When the (11-20) surface of AlCu in R-3m (8.3 Å film) is calculated with PBE (remark: doubtful: it includes the strain energy of another functional's geometry), the E_surf is 1.14 J/m². When the MoNi (101) surface in P4/mmm, no. 123 (12.8 Å thick layer) is calculated with vdW-DF-cx, the electronic DOS in a window of about ±0.2 eV centered on the Fermi energy is 1.004 states/eV per atom. We ran PBE on the TaWMo2 (010) surface in Cmm2, no. 35 (11.4 Å thick layer) and found that its electronic DOS in a window of about ±0.2 eV centered on the Fermi energy is 0.734 states/eV per atom. When the NiCu3 (110) surface in Pmmm, no. 47 (4.1 Å thick layer) is calculated with PBEsol (remark: doubtful), the electronic DOS in a window of about ±0.2 eV centered on the Fermi energy is 0.705 states/eV per atom. When ordered NaCl0.6Br0.4 in C2/m, no. 12 is calculated with r2SCAN (remark: doubtful: it includes the strain energy of another functional's geometry), the ΔE_f is -2.01 eV/atom. When the alpha-LiSiNO (100) surface (13.0 Å thick layer) is calculated with WC, the theoretical E_g^dir is 3.771 eV. We ran PBEsol on the B1 InN (110) surface (6.6 Å thick layer) and found that its vacuum work function is 4.58 eV. When the (100) surface of rammelsbergite (NiAs2) in Pnnm (11.8 Å film) is calculated with PBEsol, the electronic DOS in a window of about ±0.2 eV centered on the Fermi energy is 0.332 states/eV per atom.